Simulation summary

rev-vdW-DF2 predicts that substitutional Pd at a top-layer Si site of Co/Si-terminated CoSi(100) has a height of Pd above the clean surface's top atoms of 0.30 Å, a displacement of Pd from the lattice site of 0.35 Å, a distance from Pd to the nearest Co of 2.50 Å, a distance from Pd to the nearest Si of 2.62 Å, a Bader charge of Pd of -0.31 e and a largest displacement of a host atom of 0.14 Å.